According to HSE06 ΔSCF on r²SCAN geometries, a Ga atom (neighbours O at 1.83, 1.86, 1.86 and 1.93 Å; nearest metal In at 2.99 Å) in amorphous InGaZnO4 of low density (4.75 g/cm³) (defect-free, quenched sample 3) (remark: not checked against measurements; a learned potential made the glass) has a Ga 2p XPS binding energy shift vs. the mean over Ga atoms in the defect-free film of -0.05 eV.